According to r2SCAN meta-GGA, palladium interstitial migration in Ta in Im-3m, No. 229 (remark: this method missed its lab check) has a height of the highest saddle point above the substitutional configuration of the diffusing atom of 4.19 eV.